First-principles data

Calculations on cubic Tl₂PtCl₆ (space group Fm-3m) (temperature: 600, doping: 21) with r²SCAN's bands with HSE06's correction to the gap (with spin-orbit coupling) yield a calculated band gap with spin-orbit coupling, negative for an overlap of 2.51 eV.
With r²SCAN's bands with HSE06's correction to the gap (with spin-orbit coupling), we obtain for HgUO4 (space group R-3m) (temperature: 600, doping: 20) a calculated band gap with spin-orbit coupling, negative for an overlap of 2.96 eV.
Calculations on Cs2TlSbBr6 (space group Fm-3m) (temperature: 300, doping: 18) with r²SCAN's bands with HSE06's correction to the gap (with spin-orbit coupling) yield a calculated band gap with spin-orbit coupling, negative for an overlap of 1.12 eV.
Calculations on tetragonal Pt₂TeI₂ (space group I-4m2) (temperature: 300, doping: 19) with r²SCAN's bands with HSE06's correction to the gap (with spin-orbit coupling) yield a calculated band gap with spin-orbit coupling, negative for an overlap of 1.21 eV.
With r²SCAN's bands with HSE06's correction to the gap (with spin-orbit coupling), we obtain for alpha-AgGaO₂ (space group R-3m) (temperature: 300, doping: 20) a calculated band gap with spin-orbit coupling, negative for an overlap of 2.03 eV.
Calculations on hexagonal Li3P (space group P63/mmc) (temperature: 600, doping: 20) with r2SCAN meta-GGA yield a calculated band gap with spin-orbit coupling, negative for an overlap of 1.07 eV.
With r2SCAN meta-GGA, we obtain for orthorhombic TiSe₃ (space group Pmmn) (temperature: 600, doping: 21) a calculated band gap with spin-orbit coupling, negative for an overlap of 0.14 eV.
Calculations on rhombohedral ScOCl (space group R-3m) (temperature: 600, doping: 21) with r²SCAN's bands with HSE06's correction to the gap (with spin-orbit coupling) yield a calculated band gap with spin-orbit coupling, negative for an overlap of 5.11 eV.
Calculations on HfS2 (space group R-3m) (temperature: 600, doping: 21) with r²SCAN's bands with HSE06's correction to the gap (with spin-orbit coupling) yield a calculated band gap with spin-orbit coupling, negative for an overlap of 1.77 eV.
With r²SCAN's bands with HSE06's correction to the gap (with spin-orbit coupling), we obtain for CuCl (space group P42/ncm) (temperature: 600, doping: 21) a calculated band gap with spin-orbit coupling, negative for an overlap of 3.76 eV.